Calculated properties

orthorhombic ordered Co2Hf0.5Zr0.5Si2 in Cmmm by GGA-PBEsol → atomic volume 13.1 A^3/atom